First-principles data

| formula | symmetry | case | method | density of states within about 0.2 eV of the Fermi level [states/eV per atom] |
|---|---|---|---|---|
| PtNiGeSi | #26 | - | GGA-PBEsol | 0.258 |
| W | Im-3m | (110) surface, 8.9 Å film | LDA+SOC | 0.738 |